Calculated properties

Crystal; Symmetry; Method; Remark; Total energy with respect to the C2221 structure [meV/atom]
α-quartz SiO2; P3221; DFT-PBE; doubtful: it includes the strain energy of another functional's geometry; 8.02